compound; symmetry; theory; result
monoclinic Ra4SbBr4; C2/m; r2SCAN+rVV10; "mean Bader atomic volume of radium 36.1 Å³; mean Bader atomic volume of antimony 60.2 Å³; mean Bader atomic volume of bromine 45.5 Å³"
DyPt4In; F-43m; r2SCAN; "mean Bader atomic volume of dysprosium 15.2 Å³; mean Bader atomic volume of platinum 19.0 Å³; mean Bader atomic volume of indium 17.8 Å³"
monoclinic intermetallic Y2AgGa3; Cm; r2SCAN; "mean Bader atomic volume of yttrium 16.6 Å³; mean Bader atomic volume of silver 23.7 Å³; mean Bader atomic volume of gallium 22.2 Å³"
D019 Co3Pt; P6_3/mmc; r2SCAN; "mean Bader atomic volume of cobalt 10.1 Å³; mean Bader atomic volume of platinum 17.6 Å³"
AgHg(SO4)2; C2/m; r2SCAN; "mean Bader atomic volume of silver 15.6 Å³; mean Bader atomic volume of mercury 18.1 Å³; mean Bader atomic volume of sulfur 3.7 Å³; mean Bader atomic volume of oxygen 14.6 Å³"
Sr2RhPdSn4; Amm2; r2SCAN; "mean Bader atomic volume of strontium 20.0 Å³; mean Bader atomic volume of rhodium 23.5 Å³; mean Bader atomic volume of palladium 23.3 Å³; mean Bader atomic volume of tin 28.2 Å³"
hexagonal Ba3InRuIrO9; P6_3mc; r2SCAN; "mean Bader atomic volume of barium 22.2 Å³; mean Bader atomic volume of indium 10.7 Å³; mean Bader atomic volume of ruthenium 9.7 Å³; mean Bader atomic volume of iridium 11.5 Å³; mean Bader atomic volume of oxygen 12.5 Å³"
orthorhombic rubidium gadolinium fluoride Rb2GdF5; Pnma; r2SCAN; "mean Bader atomic volume of rubidium 24.5 Å³; mean Bader atomic volume of gadolinium 14.4 Å³; mean Bader atomic volume of fluorine 16.3 Å³"
orthorhombic Ba5(BO3)3F; Pnma; r2SCAN; "mean Bader atomic volume of barium 24.3 Å³; mean Bader atomic volume of boron 1.7 Å³; mean Bader atomic volume of oxygen 16.5 Å³; mean Bader atomic volume of fluorine 16.9 Å³"
monoclinic double perovskite Sr2HoNbO6; -; r2SCAN; "mean Bader atomic volume of strontium 16.5 Å³; mean Bader atomic volume of holmium 12.6 Å³; mean Bader atomic volume of niobium 8.8 Å³; mean Bader atomic volume of oxygen 14.3 Å³"
RbHgScTe3; Cmcm; r2SCAN+rVV10; "mean Bader atomic volume of rubidium 28.8 Å³; mean Bader atomic volume of mercury 25.7 Å³; mean Bader atomic volume of scandium 12.3 Å³; mean Bader atomic volume of tellurium 43.8 Å³"
Ir2CrAl; P4/mmm; r2SCAN; "mean Bader atomic volume of iridium 20.3 Å³; mean Bader atomic volume of chromium 9.4 Å³; mean Bader atomic volume of aluminum 4.1 Å³"
monoclinic intermetallic Sr2CuAg2; C2/m; r2SCAN; "mean Bader atomic volume of strontium 21.9 Å³; mean Bader atomic volume of copper 24.5 Å³; mean Bader atomic volume of silver 34.2 Å³"
MgCuZn; Imma; r2SCAN; "mean Bader atomic volume of magnesium 6.3 Å³; mean Bader atomic volume of copper 19.2 Å³; mean Bader atomic volume of zinc 19.0 Å³"
monoclinic intermetallic Cu2Ag2AuZn2; C2/m; r2SCAN; "mean Bader atomic volume of copper 12.6 Å³; mean Bader atomic volume of silver 16.4 Å³; mean Bader atomic volume of gold 20.2 Å³; mean Bader atomic volume of zinc 12.3 Å³"
HfVI6; P-31m; r2SCAN+U+rVV10; "mean Bader atomic volume of hafnium 13.9 Å³; mean Bader atomic volume of vanadium 12.8 Å³; mean Bader atomic volume of iodine 45.6 Å³"
cubic silver aluminum chromium sulfide AgAlCr4S8; F-43m; r2SCAN; "mean Bader atomic volume of silver 20.4 Å³; mean Bader atomic volume of aluminum 5.7 Å³; mean Bader atomic volume of chromium 9.8 Å³; mean Bader atomic volume of sulfur 23.9 Å³"
TiP-type zirconium monoarsenide; -; r2SCAN; "mean Bader atomic volume of zirconium 14.5 Å³; mean Bader atomic volume of arsenic 26.4 Å³"
rhombohedral potassium plutonium titanium telluride K4Pu3TiTe8; R-3m; r2SCAN+rVV10; "mean Bader atomic volume of potassium 22.5 Å³; mean Bader atomic volume of plutonium 23.4 Å³; mean Bader atomic volume of titanium 13.1 Å³; mean Bader atomic volume of tellurium 48.4 Å³"
monoclinic intermetallic Y2Co2Sn; C2/c; r2SCAN; "mean Bader atomic volume of yttrium 16.4 Å³; mean Bader atomic volume of cobalt 20.2 Å³; mean Bader atomic volume of tin 28.3 Å³"
orthorhombic intermetallic La6NiZn5; Immm; r2SCAN; "mean Bader atomic volume of lanthanum 25.0 Å³; mean Bader atomic volume of nickel 25.5 Å³; mean Bader atomic volume of zinc 26.3 Å³"
trigonal intermetallic Pt2In3; P-3m1; r2SCAN; "mean Bader atomic volume of platinum 23.2 Å³; mean Bader atomic volume of indium 18.0 Å³"
tetragonal intermetallic NbNi14Sn; P4/mmm; r2SCAN; "mean Bader atomic volume of niobium 12.3 Å³; mean Bader atomic volume of nickel 11.2 Å³; mean Bader atomic volume of tin 14.2 Å³"
monoclinic C18H14N2; C2/c; r2SCAN+rVV10; "mean Bader atomic volume of carbon 10.7 Å³; mean Bader atomic volume of hydrogen 6.4 Å³; mean Bader atomic volume of nitrogen 16.1 Å³"
hexagonal magnesium iridium silicide Mg2IrSi; P6_3/mmc; r2SCAN; "mean Bader atomic volume of magnesium 6.1 Å³; mean Bader atomic volume of iridium 37.0 Å³; mean Bader atomic volume of silicon 17.2 Å³"
triclinic C22H34Al2N2; P-1; r2SCAN+rVV10; "mean Bader atomic volume of nitrogen 13.9 Å³; mean Bader atomic volume of hydrogen 6.9 Å³; mean Bader atomic volume of aluminum 4.8 Å³; mean Bader atomic volume of carbon 12.0 Å³"
monoclinic chromic sulfide; P2_1/m; r2SCAN; "mean Bader atomic volume of chromium 9.6 Å³; mean Bader atomic volume of sulfur 22.9 Å³"
tetragonal zirconium rhodium gallium boride Zr2Rh5GaB2; P4/mbm; r2SCAN; "mean Bader atomic volume of zirconium 12.4 Å³; mean Bader atomic volume of rhodium 16.3 Å³; mean Bader atomic volume of gallium 12.5 Å³; mean Bader atomic volume of boron 7.8 Å³"
orthorhombic strontium hafnium telluride SrHfTe3; Pnma; r2SCAN+rVV10; "mean Bader atomic volume of strontium 20.6 Å³; mean Bader atomic volume of hafnium 15.0 Å³; mean Bader atomic volume of tellurium 40.9 Å³"
orthorhombic intermetallic La5RhIn2; Pbam; r2SCAN; "mean Bader atomic volume of lanthanum 27.9 Å³; mean Bader atomic volume of rhodium 34.9 Å³; mean Bader atomic volume of indium 41.7 Å³"
tetragonal thallium nickel chloride Tl2NiCl5; P4/mmm; r2SCAN+U+rVV10; "mean Bader atomic volume of thallium 30.8 Å³; mean Bader atomic volume of nickel 9.0 Å³; mean Bader atomic volume of chlorine 26.7 Å³"
triclinic C16H38I2N4O2; P-1; r2SCAN+rVV10; "mean Bader atomic volume of carbon 8.3 Å³; mean Bader atomic volume of hydrogen 5.6 Å³; mean Bader atomic volume of oxygen 19.3 Å³; mean Bader atomic volume of nitrogen 11.9 Å³; mean Bader atomic volume of iodine 52.6 Å³"